Computed values

According to PET-OMat-S (machine-learned potential), MoSi<sub>7</sub>C<sub>8</sub> in P3m1 has a modulus of rigidity (Hill average) of 131.7 GPa, an E<sub>Hill</sub> of 326.5 GPa, a c<sub>11</sub> of 421.8 GPa, a c<sub>12</sub> of 116.5 GPa, a c<sub>13</sub> of 82.89 GPa and a c<sub>33</sub> of 475.6 GPa. At the SevenNet-0 (machine-learned potential) level, LiIn<sub>5</sub>S<sub>4</sub>Se<sub>4</sub> in P-42m shows a modulus of rigidity (Hill average) of 12.47 GPa, an E<sub>Hill</sub> of 31.56 GPa, a c<sub>11</sub> of 37.00 GPa, a c<sub>12</sub> of 24.35 GPa, a c<sub>13</sub> of 14.56 GPa and a c<sub>33</sub> of 27.38 GPa. At the PET-OMAD-S (machine-learned potential) level, La3PtPd8 in R-3m shows a modulus of rigidity (Hill average) of 37.73 GPa, an E<sub>Hill</sub> of 103.0 GPa, a c<sub>11</sub> of 193.4 GPa, a c<sub>12</sub> of 107.4 GPa, a c<sub>13</sub> of 88.51 GPa and a c<sub>33</sub> of 189.1 GPa. At the MACE-MPA-0 (machine-learned potential) level, Ni<sub>2</sub>Te<sub>3</sub> in R-3 shows a modulus of rigidity (Hill average) of 28.61 GPa, an E<sub>Hill</sub> of 74.46 GPa, a c<sub>11</sub> of 118.7 GPa, a c<sub>12</sub> of 53.10 GPa, a c<sub>13</sub> of 39.66 GPa and a c<sub>33</sub> of 77.80 GPa. At the MACE-MPA-0 (machine-learned potential) level, Re<sub>6</sub>CoNi in P-6m2 shows a modulus of rigidity (Hill average) of 113.3 GPa, an E<sub>Hill</sub> of 304.9 GPa, a c<sub>11</sub> of 502.2 GPa, a c<sub>12</sub> of 278.4 GPa, a c<sub>13</sub> of 214.1 GPa and a c<sub>33</sub> of 536.3 GPa. According to PET-OMat-S (machine-learned potential), Cu<sub>3</sub>Ag<sub>3</sub>Sn<sub>2</sub>In<sub>2</sub> in Pm has a modulus of rigidity (Hill average) of 18.38 GPa, an E<sub>Hill</sub> of 50.73 GPa, a ν (Hill average) of 0.380, an isotropic aggregate V<sub>P</sub> of 3.354 km s⁻¹, an aggregate shear-wave velocity V<sub>S</sub> of 1.476 km s⁻¹ and a Debye temperature from elastic constants of 184.9 K. According to PET-OMat-S (machine-learned potential), MnGe2SeTe2 in Immm (remark: not the ground state) has a modulus of rigidity (Hill average) of 27.81 GPa, an E<sub>Hill</sub> of 70.48 GPa, a ν (Hill average) of 0.267, an isotropic aggregate V<sub>P</sub> of 3.845 km s⁻¹, an aggregate shear-wave velocity V<sub>S</sub> of 2.168 km s⁻¹ and a Debye temperature from elastic constants of 245.6 K. At the DFT (PBEsol) level, CuIn<sub>2</sub>AsSe<sub>2</sub> in I-4m2 shows a modulus of rigidity (Hill average) of 23.36 GPa, an E<sub>Hill</sub> of 62.05 GPa, a c<sub>11</sub> of 100.0 GPa, a c<sub>12</sub> of 31.84 GPa, a c<sub>13</sub> of 50.08 GPa and a c<sub>33</sub> of 77.13 GPa.